rev-vdW-DF2 gives C<sub>2</sub>H<sub>2</sub> on Ni(111) a closest C(ads)–Ni(surf) contact of 1.95 Å, a C–H bond length in the adsorbate of 1.10 Å and a d(C–C) in the adsorbate of 1.40 Å.